Computed values

[hybrid DFT (HSE06)] monoclinic Hg2MgS3 (space group Cc, No. 9): minimum first-shell coordination distance d_min of S = 2.450 angstrom, maximum distance from S to its first-shell neighbors = 2.568 angstrom
[hybrid DFT (HSE06)] triclinic ordered Zr0.5Ti1.5B (space group P1, No. 1), ordered P1 structure with 46% unlike-atom pairs (remark: doubtful: it includes the strain energy of another functional's geometry): enthalpy of formation = -0.5 eV/atom
[DFT-PBEsol] triclinic ordered Hf3Te0.75S0.25 (space group P1, No. 1), +3.6% biaxial strain parallel to (001), zero out-of-plane strain: density of states within about 0.4 eV of the Fermi energy = 0.720 states/eV per atom, strain energy per atom = 44.53 meV/atom, direction-averaged in-plane stress σ_ip (positive for tension) = 8.719 GPa
[PET-OMAD-S (machine-learned potential)] tetragonal As2In7P5 (space group I-4m2, No. 119), +4.5% biaxial strain parallel to (100), zero out-of-plane strain: strain energy per atom = 43.39 meV/atom, direction-averaged in-plane stress σ_ip (positive for tension) = 5.347 GPa
[DFT (r2SCAN)] hexagonal NbTe2 (space group P6_3/mmc, No. 194): density of states within about 0.4 eV of the Fermi energy = 0.642 states/eV per atom
[hybrid DFT (HSE06)] K2CaCd2Te4 (space group C2/m): calculated E_g = 2.1 eV
[GFN1-xTB (tight binding)] PtS (space group P42/mmc), -1.5% biaxial strain in the (001) plane (remark: doubtful: it relaxed to a cell whose proportions differ from the given one's by over 8%): wavenumber of the lowest-lying optical phonon at the Brillouin zone centre (negative if imaginary) = 74.79 cm⁻¹
[hybrid DFT (HSE06)] tetragonal La3Ni2 (space group I4/mmm, No. 139): wavenumber of the lowest-lying optical phonon at the Brillouin zone centre (negative if imaginary) = 26.73 cm⁻¹
[DFT-PBEsol] hexagonal AsLu2Te (space group P6_3/mmc, No. 194): density = 9.482 g/cm3, ⟨d_NN⟩ = 2.830 angstrom, cell parameter a = 4.038 angstrom, cell length c = 13.70 angstrom, average distance from the Lu site to its 6 nearest neighbors = 2.899 angstrom
[DFT (r2SCAN)] cubic Co2MgTa (space group Fm-3m, No. 225), lattice fixed to that of MgZrCo2: net magnetization = 0.3 μ_B/atom
[DFT (r2SCAN)] CaAgGe (space group P63/mmc): density of states within about 0.2 eV of the Fermi energy = 0.501 states/eV per atom
[rVV10] orthorhombic As2Ga3P (space group Immm, No. 71): enthalpy of formation = 0.0 eV/atom